r²SCAN+rVV10 gives Cu2Ba3As4 in C2/m, #12 a shortest Cu–As distance of 2.37 angstrom and a shortest Ba–As distance of 3.26 angstrom.
r2SCAN gives SrYNi2Ge4 in Amm2 a shortest Ni–Ge distance of 2.27 angstrom, a shortest Y–Ge distance of 3.11 angstrom and a shortest Sr–Ge distance of 3.16 angstrom.
r2SCAN predicts that ScTiNi2Sn2 in R3m has a shortest Ni–Sn distance of 2.51 angstrom, a shortest Ti–Ni distance of 2.56 angstrom and a shortest Sc–Ni distance of 2.64 angstrom.
r2SCAN gives Au4Cr in I4/m, #87 a shortest Au–Au distance of 2.86 angstrom and a shortest Cr–Au distance of 2.87 angstrom.